First-principles data

B3LYP-D4/C-PCM run on third transition state in the aqueous cleavage of the Si-N bond of Si(NH2)2F-NHSiH3 (a cluster model of silicon nitride) by HF with H3O⁺, 3 further explicit waters, etchant at 1 mol/L, its parts already together, associative path; at this point: H transfer finished: Si-N bond distance (bond to the leaving group) = 1.801 angstrom, imaginary frequency (absolute value) = 505 cm^-1